| Formula | Symmetry | Method | Result |
|---|---|---|---|
| Li2MgSnBr6 | R3 | r²SCAN+rVV10 | mean Li Bader volume 3.9 Å^3; mean Mg Bader volume 6.0 Å^3; mean Sn Bader volume 23.4 Å^3; mean Br Bader volume 37.4 Å^3 |
| tetragonal NdMn4Al8 | I4/mmm | r²SCAN | mean Nd Bader volume 19.4 Å^3; mean Mn Bader volume 17.9 Å^3; mean Al Bader volume 14.4 Å^3 |
| orthorhombic Co2RhS4 | Imma | r²SCAN | mean Co Bader volume 11.1 Å^3; mean Rh Bader volume 13.5 Å^3; mean S Bader volume 19.1 Å^3 |
| tetragonal MnAu4In | P4/mmm | r²SCAN | mean Mn Bader volume 11.4 Å^3; mean Au Bader volume 20.3 Å^3; mean In Bader volume 15.5 Å^3 |
| Y5Rh2Bi | I4/mcm | r²SCAN | mean Y Bader volume 19.2 Å^3; mean Rh Bader volume 33.0 Å^3; mean Bi Bader volume 45.3 Å^3 |
| monoclinic NaAcH2F6 | C2/c | r²SCAN | mean Na Bader volume 9.5 Å^3; mean Ac Bader volume 20.3 Å^3; mean H Bader volume 0.9 Å^3; mean F Bader volume 15.5 Å^3 |
| monoclinic AgZnGa2 | C2/c | r²SCAN | mean Ag Bader volume 19.1 Å^3; mean Zn Bader volume 14.6 Å^3; mean Ga Bader volume 16.9 Å^3 |
| Ho2Ni2Pb | Cmmm | r²SCAN | mean Ho Bader volume 16.8 Å^3; mean Ni Bader volume 17.7 Å^3; mean Pb Bader volume 32.5 Å^3 |